## the second transition state in the aqueous cleavage of the Si-N bond of Si(NHSiH3)(NH2)2-NHSiH3 (a cluster model of silicon nitride) by water (helped by H3PO4), 3 further explicit waters, etchant at 1 mol/L, associative path; at this point: H transfer
ωB97M-V/SMD//B3LYP-D4 results
Si-N Wiberg bond order (bond to the leaving group): 0.75
intrinsic atomic orbital charge on the central Si: 1.72 e
intrinsic atomic orbital charge on the leaving N: -1.18 e

## second transition state in the aqueous cleavage of the Si-N bond of SiF3-N(SiH3)2 (a cluster model of silicon nitride) by OH⁻ with N(CH3)4⁺, 3 further explicit waters, etchant at 1 mol/L, its parts already together, associative path; at this point: Si-N breaks and 2 H transfers
ωB97M-V/SMD//B3LYP-D4 results
Si-N Wiberg bond order (bond to the leaving group): 0.46
intrinsic atomic orbital charge on the central Si: 1.97 e
intrinsic atomic orbital charge on the leaving N: -1.19 e

## seventh intermediate in the aqueous cleavage of the Si-N bond of Si(NH2)2F-NHSiH3 (a cluster model of silicon nitride) by NH2OH (by its O), 3 further explicit waters, etchant at 1 mol/L, associative path; at this point: adduct
ωB97M-V/SMD//B3LYP-D4 results
Si-N Wiberg bond order (bond to the leaving group): 0.39
intrinsic atomic orbital charge on the central Si: 1.79 e
intrinsic atomic orbital charge on the leaving N: -0.92 e

## second intermediate in the aqueous cleavage of the Si-N bond of Si(NH2)2-NH in the ring Si(NH2)2NH(SiH2NH) (a cluster model of silicon nitride) by F⁻, 3 further explicit waters, etchant at 1 mol/L, associative path; at this point: adduct
ωB97M-V/SMD//B3LYP-D4 results
Si-N Wiberg bond order (bond to the leaving group): 0.32
intrinsic atomic orbital charge on the central Si: 1.78 e
intrinsic atomic orbital charge on the leaving N: -1.00 e
Si-F Wiberg bond order (new bond): 0.51

## first transition state in the aqueous cleavage of the Si-N bond of Si(OSiH3)2(NH2)-NHSiH3 (a cluster model of silicon oxynitride) by water, 3 further explicit waters, in pure water, associative path; at this point: Si-O forms and 3 H transfers
ωB97M-V/SMD//B3LYP-D4 results
Si-N Wiberg bond order (bond to the leaving group): 0.76
intrinsic atomic orbital charge on the central Si: 1.77 e
intrinsic atomic orbital charge on the leaving N: -1.17 e
Si-O Wiberg bond order (forming bond): 0.48

## the third transition state in the aqueous cleavage of the Si-N bond of Si(NH2)3-NHSiH3 (a cluster model of silicon nitride) by water (helped by acetic acid), 3 further explicit waters, etchant at 1 mol/L, associative path; at this point: H transfer
ωB97M-V/SMD//B3LYP-D4 results
Si-N Wiberg bond order (bond to the leaving group): 0.60
intrinsic atomic orbital charge on the central Si: 1.72 e
intrinsic atomic orbital charge on the leaving N: -1.10 e

## second transition state in the aqueous cleavage of the Si-N bond of Si(NHSiH3)(NH2)2-NH2 (a cluster model of silicon nitride) by F⁻, 3 further explicit waters, etchant at 1 mol/L, associative path; at this point: H transfer
ωB97M-V/SMD//B3LYP-D4 results
Si-N Wiberg bond order (bond to the leaving group): 0.53
intrinsic atomic orbital charge on the central Si: 1.75 e
intrinsic atomic orbital charge on the leaving N: -0.89 e

## the second transition state in the aqueous cleavage of the Si-N bond of SiCl(OH)2-NHSiH3 (a cluster model of nitride with leftover Cl) by OH⁻, 3 further explicit waters, etchant at 1 mol/L, associative path; at this point: Si-N breaks and 2 H transfers
ωB97M-V/SMD//B3LYP-D4 results
Si-N Wiberg bond order (bond to the leaving group): 0.50
intrinsic atomic orbital charge on the central Si: 1.70 e
intrinsic atomic orbital charge on the leaving N: -1.02 e

## first transition state encountered when aqueous F⁻ breaks the Si-N bond of Si(OH)3-NHSi(CH3)3 (a cluster representing SiCN), 3 further explicit waters, etchant at 1 mol/L, associative path; at this point: Si-F forms
ωB97M-V/SMD//B3LYP-D4 results
Si-N Wiberg bond order (bond to the leaving group): 0.73
intrinsic atomic orbital charge on the central Si: 1.85 e
intrinsic atomic orbital charge on the leaving N: -1.16 e
Si-F Wiberg bond order (forming bond): 0.24

## the first transition state in the aqueous cleavage of the Si-N bond of Si(NH2)3-NHSi(NH2)3 (a cluster model of silicon nitride) by water, 3 further explicit waters, in pure water, associative path; at this point: Si-O forms
ωB97M-V/SMD//B3LYP-D4 results
Si-N Wiberg bond order (bond to the leaving group): 0.80
intrinsic atomic orbital charge on the central Si: 1.73 e
intrinsic atomic orbital charge on the leaving N: -1.19 e
Si-O Wiberg bond order (forming bond): 0.18

## first transition state in the aqueous cleavage of the Si-N bond of Si(OSiH3)3-NHSiH3 (a cluster model of silicon oxynitride) by water (helped by H3PO4), 3 further explicit waters, etchant at 1 mol/L, associative path; at this point: Si-O forms
ωB97M-V/SMD//B3LYP-D4 results
Si-N Wiberg bond order (bond to the leaving group): 0.51
intrinsic atomic orbital charge on the central Si: 1.88 e
intrinsic atomic orbital charge on the leaving N: -0.95 e
Si-O Wiberg bond order (forming bond): 0.21

## second intermediate in the aqueous cleavage of the Si-N bond of Si(NH2)2F-NHSiH3 (a cluster model of silicon nitride) by acid hydrolysis with H3O⁺, 1 further explicit water, etchant at 1 mol/L, associative path; at this point: adduct
ωB97M-V/SMD//B3LYP-D4 results
Si-N Wiberg bond order (bond to the leaving group): 0.80
intrinsic atomic orbital charge on the central Si: 1.85 e
intrinsic atomic orbital charge on the leaving N: -1.19 e
Si-O Wiberg bond order (new bond): 0.77

## second transition state in the aqueous cleavage of the Si-N bond of Si(NH2)2F-NHSiH3 (a cluster model of silicon nitride) by water, 4 further explicit waters, in pure water, associative path; at this point: H transfer
ωB97M-V/SMD//B3LYP-D4 results
Si-N Wiberg bond order (bond to the leaving group): 0.76
intrinsic atomic orbital charge on the central Si: 1.80 e
intrinsic atomic orbital charge on the leaving N: -1.19 e

## third saddle point on the path by which water, aided by H2SO4, cleaves the Si–N bond of the silicon nitride model compound Si(NH2)3-N(SiH3)2 in aqueous solution, 3 further explicit waters, etchant at 1 mol/L, its parts already together, associative path; at this point: H transfer
ωB97M-V/SMD//B3LYP-D4 results
Si-N Wiberg bond order (bond to the leaving group): 0.59
intrinsic atomic orbital charge on the central Si: 1.73 e
intrinsic atomic orbital charge on the leaving N: -1.22 e

## the sixth transition state in the aqueous cleavage of the Si-N bond of Si(NH2)F2-NH2 (a cluster model of silicon nitride) by H3PO4, 3 further explicit waters, etchant at 1 mol/L, associative path; at this point: Si-N breaks
ωB97M-V/SMD//B3LYP-D4 results
Si-N Wiberg bond order (bond to the leaving group): 0.06
intrinsic atomic orbital charge on the central Si: 1.95 e
intrinsic atomic orbital charge on the leaving N: -0.86 e

## fifth intermediate in the aqueous cleavage of the Si-N bond of Si(NH2)2F-NHSiH3 (a cluster model of silicon nitride) by H3PO4, 2 further explicit waters, etchant at 1 mol/L, associative path; at this point: adduct
ωB97M-V/SMD//B3LYP-D4 results
Si-N Wiberg bond order (bond to the leaving group): 0.45
intrinsic atomic orbital charge on the central Si: 1.82 e
intrinsic atomic orbital charge on the leaving N: -0.92 e